DFT results

1. Cr atom occupying the B lattice site of a freestanding h-BN single layer: DFT-HSE06 (remark: such sites, shapes and spins missed their lab check) M_tot (spin only, q = +1) 2 μ_B, d(Cr–N) to the nearest neighbour at q = +1 1.75 angstrom, QB(Cr) at q = +1 1.67 e, M_tot (spin only, q = 0) 3 μ_B, d(Cr–N) to the nearest neighbour at q = 0 1.82 angstrom, QB(Cr) at q = 0 1.53 e
2. V_O–2F complex near the interface of m-HfO2(001) on a-SiO2, d = 0.2 Å from interface 1 into m-HfO2: DFT-HSE06 (remark: one site in one model) total spin magnetization in charge state -1 1 μ_B, Hirshfeld spin population of the most spin-polarized atom, Si, charge state -1 0.64 μ_B
3. Si dangling bond (Si_2O≡Si•) near the interface of the HfO2/SiO2 stack with Si(001) (model 2), at a depth of 0.6 Å in Si, measured from interface 4 between its lower (001) face and SiO2: DFT-HSE06 (remark: one site in one model) total spin magnetization in charge state +1 0.00 μ_B, minimum bond length at the Si atom (Si–O bond), charge state +1 1.597 angstrom, IAO charge on the silicon atom (q = +1) 0.86 e
4. O vacancy with 2 of its neighboring O swapped for 2 N, near the a-Al2O3/a-InGaZnO4 interface, d_int = 0.6 Å (in a-Al2O3, from interface #1): DFT-HSE06 (remark: one site in one model) total spin magnetization in charge state +2 0.00 μ_B
5. O vacancy with 2 F added, near the interface between amorphous SiO2 and the amorphous InGaZnO4 beneath it (model 2), d_int = 5.7 Å (in a-SiO2, from interface #2): DFT-HSE06 (remark: one site in one model) total spin magnetization in charge state 0 0.00 μ_B
6. one Br atom on free-standing graphene with a single C vacancy, at the transition state for passing through: RPBE-D3(0) on r²SCAN+rVV10 geometries M_tot (spin) 1 μ_B
7. Nb-on-W substitutional defect in suspended monolayer 2H-WS2 subjected to 2% equibiaxial tension: DFT-HSE06 (remark: such sites, shapes and spins missed their lab check) M_tot (spin only, q = +1) 0.0 μ_B, d(Nb–S) to the nearest neighbour at q = +1 2.46 angstrom, QB(Nb) at q = +1 1.73 e, M_tot (spin only, q = 0) 1 μ_B, d(Nb–S) to the nearest neighbour at q = 0 2.46 angstrom, QB(Nb) at q = 0 1.72 e
8. an O vacancy with added N near the interface of amorphous Al2O3 on bixbyite In2O3(001), 0.1 Å into the amorphous Al2O3 from interface 1: DFT-HSE06 (remark: one site in one model) total spin magnetization in charge state +2 1 μ_B, minimum bond length at the N atom (N–O bond), charge state +2 1.303 angstrom, IAO charge on the nitrogen atom (q = +2) -0.38 e, Hirshfeld spin population of the most spin-polarized atom, N, charge state +2 0.51 μ_B
9. single aluminum atom adsorbed on a suspended GaS monolayer: DFT-HSE06 (remark: such sites, shapes and spins missed their lab check) M_tot (spin only, q = -1) 0.0 μ_B, d(Al–S) to the nearest neighbour at q = -1 2.48 angstrom, height of the Al atom above the outermost atomic plane (q = -1) 1.98 angstrom, QB(Al) at q = -1 0.85 e
10. a C dangling bond (backed by three Si) with added NH2 near the interface of SiO2 on the polar faces of 4H-SiC, 0.9 Å into the 4H-SiC from interface 2, the C face, (000-1), of 4H-SiC against SiO2: DFT-HSE06 (remark: one site in one model) total spin magnetization in charge state 0 0.00 μ_B
11. indium atom replacing molybdenum in a free-standing 2H-MoS2 monolayer: DFT-HSE06 (remark: the spin is unsure; may be a broken-symmetry spin state; such sites, shapes and spins missed their lab check) M_tot (spin only, q = +1) 0.0 μ_B, M_tot (spin only, q = -1) 0.0 μ_B
12. substitutional Cl on the S site in freestanding 1T-SnS2 monolayer: DFT-HSE06 (remark: a carrier spreads over the cell; such sites, shapes and spins missed their lab check) M_tot (spin only, q = 0) 1 μ_B, d(Cl–Sn) to the nearest neighbour at q = 0 2.77 angstrom, QB(Cl) at q = 0 -0.65 e
13. missing O atom near the interface of a Si4O5N2 film on Si(001), 4.7 Å deep in the a-Si4O5N2 layer measured from interface 1, bonded to 2 Si: DFT-HSE06 (remark: one site in one model; the defect moves or rebonds away from this site) total spin magnetization in charge state +1 1 μ_B, shortest Si-Si distance across the vacancy in charge state +1 3.77 angstrom, Hirshfeld spin population of the most spin-polarized atom, Si, charge state +1 0.63 μ_B
14. missing O atom with N added, near the boundary of amorphous Al2O3 on amorphous In3GaZn2O8, d_int = 6.7 Å (in a-In3GaZn2O8, from interface #2): DFT-HSE06 (remark: one site in one model) total spin magnetization in charge state 0 1 μ_B, minimum bond length at the N atom (N–In bond), charge state 0 2.121 angstrom, IAO charge on the nitrogen atom (q = 0) -0.75 e, Hirshfeld spin population of the most spin-polarized atom, N, charge state 0 0.56 μ_B
15. missing O atom near the interface of a HfO2 film on Si(001), lower Si(001)/a-HfO2 interface (interface 2), 5.2 Å into the a-HfO2, site bonded to 3 Hf: DFT-HSE06 (remark: one site in one model; the defect moves or rebonds away from this site) total spin magnetization in charge state +2 0.00 μ_B, shortest Hf-Hf distance across the vacancy in charge state +2 3.03 angstrom
16. regular Si-Si bond with added Cl near the SiO2/Si(001) interface (model 2), 1.9 Å on the silicon side of interface no. 1: DFT-HSE06 (remark: one site in one model; the defect moves or rebonds away from this site) total spin magnetization in charge state +1 0.00 μ_B, minimum bond length at the Cl atom (Cl–Si bond), charge state +1 2.247 angstrom, IAO charge on the chlorine atom (q = +1) -0.14 e
17. N_O point defect in suspended monolayer BiOCl: DFT-HSE06 (remark: such sites, shapes and spins missed their lab check) M_tot (spin only, q = +2) 1 μ_B, d(N–O) to the nearest neighbour at q = +2 1.31 angstrom, QB(N) at q = +2 -0.46 e, M_tot (spin only, q = +1) 0.0 μ_B, d(N–O) to the nearest neighbour at q = +1 1.45 angstrom, QB(N) at q = +1 -0.86 e
18. substitutional Cl on the Se site in freestanding 1T-ZrSe2 monolayer: DFT-HSE06 (remark: such sites, shapes and spins missed their lab check) M_tot (spin only, q = +1) 0.0 μ_B, d(Cl–Zr) to the nearest neighbour at q = +1 2.74 angstrom, QB(Cl) at q = +1 -0.75 e
19. Ga_In point defect in suspended monolayer InSe: DFT-HSE06 (remark: such sites, shapes and spins missed their lab check) M_tot (spin only, q = 0) 0.0 μ_B, d(Ga–Se) to the nearest neighbour at q = 0 2.48 angstrom, QB(Ga) at q = 0 0.76 e
20. Sn on Zn's site with added H near the interface of amorphous Al2O3 on amorphous InGaZn4O7, 0.3 Å into the amorphous InGaZn4O7 from interface 1: DFT-HSE06 (remark: one site in one model; its depth differs with its charge) total spin magnetization in charge state +3 0.00 μ_B
21. N dangling bond (backed by two Al and one Ga) with O in place of the N near the interface of SiO2 on the polar faces of Al0.25Ga0.75N, 1.0 Å from the SiO2/N-face Al0.25Ga0.75N(000-1) interface (interface 2), on the Al0.25Ga0.75N side: DFT-HSE06 (remark: one site in one model) total spin magnetization in charge state 0 0.00 μ_B, minimum bond length at the O atom (O–Al bond), charge state 0 1.813 angstrom, IAO charge on the oxygen atom (q = 0) -0.83 e
22. N dangling bond (backed by three Ga) with added H near the interface of Al2O3 on GaN(0001), 1.2 Å from the Al2O3/N-face GaN(000-1) interface (interface 2), on the GaN side: DFT-HSE06 (remark: one site in one model) total spin magnetization in charge state 0 0.00 μ_B
23. single Na atom inserted into the a-Si:H network at 10 at.% H, charge: +1, configurational average over supercells: DFT-r2SCAN (remark: a learned potential made the glass; a saddle is unconfirmed) total spin magnetic moment at the top of the migration barrier 0 μ_B, nearest-neighbor distance of Na at the transition state of migration 2.31 angstrom, transition-state strain energy of the glass matrix for migration 0.45 eV
24. an O dangling bond (backed by one Si) near the interface of amorphous SiO2 on monolayer MoS2, 1.5 Å into the amorphous SiO2 from interface 1: HSE06+D3(BJ) (remark: one site in one model) total spin magnetization in charge state -1 0.00 μ_B, minimum bond length at the O atom (O–H bond), charge state -1 1.381 angstrom, IAO charge on the oxygen atom (q = -1) -0.98 e